Calculations on Ti3SiO8 (P2/m) (biaxial ε∥ = -3.6%, (001) plane) with GFN1-xTB (tight binding) (remark: doubtful) yield a mean electron mass of 1.38 electron masses.
Calculations on the calcium strontium tin oxide CaSrSn2O6 (P4/mmm) with GGA-PBE yield a mean electron mass of 0.20 electron masses.
Calculations on the palladium niobium selenide Pd3Nb2Se8 (Pbam) (external pressure of 6 GPa) with GGA-PBE (remark: doubtful: the gap is so narrow that the bands may be inverted) yield a mean electron mass of 0.45 electron masses.
With GGA-PBEsol, we obtain for the scandium aluminum nitride Sc3Al2N5 (Immm) (remark: doubtful) a mean electron mass of 0.34 electron masses.
With GGA-PBEsol, we obtain for a sheet of Bi4Sb2S9 a mean electron mass of 0.15 electron masses.
Calculations on Zr3Si5C8 (P-4) (biaxial ε∥ = +1%, (100) plane) with LDA (remark: doubtful: the gap is so narrow that the bands may be inverted) yield a mean electron mass of 0.45 electron masses.
With r²SCAN, we obtain for the sodium copper sulfide NaCuS (P4/nmm) (biaxial ε∥ = +2%, (001) plane) a mean electron mass of 0.17 electron masses.
With GGA-PBEsol, we obtain for a sheet of CoF2 (remark: doubtful: the gap is so narrow that the bands may be inverted) a mean electron mass of 4.09 electron masses.
Calculations on W5S6Se4 (Cm) (-0.8% biaxial strain in the (001) plane) with LDA (remark: doubtful) yield a mean electron mass of 0.56 electron masses.
Calculations on the indium gallium phosphide InGa3P4 (R3m) (biaxial ε∥ = +1.6%, (11-20) plane) with GGA-PBEsol yield a mean electron mass of 0.08 electron masses.
Calculations on YbMg2SbBi (P3m1) (uniaxial [0001] strain of -0.75%) with GGA-PBE yield a mean electron mass of 0.25 electron masses.
With vdW-DF-cx, we obtain for Mo2S3Se (P3m1) (uniaxial [0001] strain of -1%) a mean electron mass of 0.60 electron masses.
With rev-vdW-DF2, we obtain for YAlBN3 (P3m1) a mean electron mass of 0.61 electron masses.
Calculations on the indium gallium aluminum oxide In2GaAlO6 (Cm) (applied [100]–[010] shear of +2.25%) with GGA-PBEsol (remark: doubtful: the differences between the cells may be largely numerical noise or rounding) yield a mean electron mass of 0.25 electron masses.
With GGA-PBEsol, we obtain for the hafnium zirconium oxide HfZr3O8 (Pmm2) (biaxial ε∥ = -2%, (001) plane) a mean electron mass of 0.83 electron masses.
With GGA-PBEsol, we obtain for HgBe3S2Se2 (Pmm2) (+2% biaxial strain in the (010) plane, other dimensions held) a mean electron mass of 0.23 electron masses.
With r²SCAN, we obtain for the strontium lead titanium oxide SrPbTi2O6 (P4/mmm) (remark: doubtful) a mean electron mass of 0.67 electron masses.
Calculations on calomel (dimercury dichloride) (biaxial ε∥ = -2%, (100) plane) with LDA yield a mean electron mass of 0.43 electron masses.
With GGA-PBEsol, we obtain for Li2Sn2O5 (Ccc2) (+1.5% uniaxial strain along [010]) a mean electron mass of 0.42 electron masses.
With GGA-PBE, we obtain for the magnesium copper oxide MgCu2O4 (I4_1/a) (external pressure of 3 GPa) a mean electron mass of 2.20 electron masses.
With GGA-PBEsol, we obtain for Cu4ClI3 (Cm) (external pressure of 1 GPa) a mean electron mass of 0.18 electron masses.
With GGA-PBEsol, we obtain for the zinc aluminum oxide Zn2Al2O5 (P6_3/mmc) (biaxial ε∥ = -3%, (10-10) plane) a mean electron mass of 0.31 electron masses.
With LDA, we obtain for AuCu5Br6 (P3m1) a mean electron mass of 0.14 electron masses.
Calculations on Sn3TiS4Se4 (P-3m1) with r2SCAN+D3(BJ) yield a mean electron mass of 0.55 electron masses.